Calculated properties

dissociation of adsorbed HCHO into HCO* and H* on Ru(0001) bearing 1.3 hexafluoroacetylacetonate per nm², 1.59 nm² cell, hfac: hexafluoroacetylacetonate by r2SCAN+rVV10//rev-vdW-DF2 (remark: the same calculation in rev-vdW-DF2 missed its lab check on clean surfaces' barriers; the clean surface's cell may differ in width) => ETS(covered) − ETS(clean), both relative to the gas phase -0.05 eV
the reaction Rh(MeCp)(chd)* → Rh(MeCp)* + chd* on Rh(211) precovered with 7.3 CO per nm², 1.78 nm² cell, chd: 1,3-cyclohexadiene by RPBE//rev-vdW-DF2 (remark: the saddle has no imaginary mode on a rigid slab; the layer rearranges into a higher form than its reference, and a lower one may exist; the saddle is mainly another motion than the bond's breaking; the clean surface's value is doubtful; it binds differently on the clean surface) => ETS(covered) − ETS(clean), both relative to the gas phase 3.73 eV
the reaction Ir(cod)(Cp)* → Ir(cyclo[CCHCHCHCH])(cod)* + H* on Ir(111) precovered with 1.2 (Cp) per nm², 1.61 nm² cell, cod: 1,5-cyclooctadiene by r2SCAN+rVV10//rev-vdW-DF2 (remark: the same calculation in rev-vdW-DF2 missed its lab check on clean surfaces' barriers; it binds differently on the clean surface) => ETS(covered) − ETS(clean), both relative to the gas phase 0.40 eV